Computed values

## Mn at the Σ5 (001) twist grain boundary in fcc Ir, one solute atom per 0.74 nm²
r2SCAN meta-GGA results
remark: this method missed its lab check
segregation energy at the most stable site, relative to a substitutional site in bulk Ir (negative = favorable segregation): -0.21 eV

## S at the Ir(111)/TiN(001) coincidence interface, solute substitution for Ir at a distance of 0.8 Å from the interface plane, one solute per 1.02 nm², 16:11 surface-cell coincidence, 4.3° rotation, strain on TiN 3.6% and 0.3%
r2SCAN meta-GGA results
remark: not checked against measurements; an idealized interface, with no sites tried inside the TiN
segregation energy relative to a substitutional site in bulk Ir (negative = favorable segregation): -1.34 eV

## Mn at the Ir/β-Si3N4 coincidence phase boundary, (111) plane of Ir against (0001) plane of β-Si3N4, solute occupying the most compressed Ir site, one per 1.60 nm², surface cells matched 25:3, rotated by 30°, Si3N4 strained 3.2% and 3.2%
r2SCAN meta-GGA results
remark: not checked against measurements; an idealized interface, with no sites tried inside the Si3N4
segregation energy relative to a substitutional site in bulk Ir (negative = favorable segregation): 0.42 eV

## Ir(111)/Ru(0001) (coherent interface, interfacial solute: F), lowest-energy interstice, 1 solute/0.77 nm², 1:1 surface cells, 0° twist, 0.5% and 0.5% strain in Ru
r2SCAN meta-GGA results
remark: not checked against measurements; an idealized interface, with no sites tried inside the Ru
segregation energy relative to a substitutional site in bulk Ir (negative = favorable segregation): 1.49 eV

## silicon at the coincidence-lattice interface of iridium (111) with the tantalum-terminated (0001) face of WC-type TaN, one impurity atom per 1.02 nm², near-coincidence match of 16:13 surface cells, in-plane rotation 13.9°, misfit accommodated by straining TaN 2.7% and 2.7%
DFT (PBEsol) results
remark: not checked against measurements; an idealized interface, with no sites tried inside the TaN
segregation energy at the most stable site, relative to a substitutional site in bulk Ir (negative = favorable segregation): -0.15 eV

## Cl at the coincidence interface of Ir(111) with two sheets of graphene, one solute atom per 0.83 nm², matched at 13:16 surface cells, rotated by 13.9°, graphene strained by -0.5% and -0.5%
r2SCAN+rVV10 results
remark: not checked against measurements; an idealized interface, with no sites tried inside the graphene
segregation energy at the most stable site, relative to a substitutional site in bulk Ir (negative = favorable segregation): -4.52 eV

## P at the coincidence interface of Ir(111) with O-terminated α-quartz SiO2(0001), one solute atom per 0.83 nm², matched at 13:4 surface cells, rotated by 13.9°, SiO2 strained by -0.4% and -0.4%
r2SCAN meta-GGA results
remark: not checked against measurements; an idealized interface, with no sites tried inside the SiO2; the partner has distorted
segregation energy at the most stable site, relative to a substitutional site in bulk Ir (negative = favorable segregation): -3.92 eV

## S at the coincidence interface of Ir(111) with Ti(0001), substituting on the most open Ir site, one solute atom per 1.02 nm², matched at 16:13 surface cells, rotated by 13.9°, Ti strained by 2.7% and 2.7%
r2SCAN meta-GGA results
remark: not checked against measurements; an idealized interface, with no sites tried inside the Ti; the interface's composition is only metastable; a lower structure may exist; a lower, rearranged form isn't counted; the solute relaxes over 1 Å off that site
segregation energy relative to a substitutional site in bulk Ir (negative = favorable segregation): -1.09 eV